First-principles data

RbAuF6 (R-3)
functional: HSE06
theoretical Eg: 4.52 eV

Heusler Ru2HfSn (Fm-3m)
functional: HSE06
theoretical Eg: 0.35 eV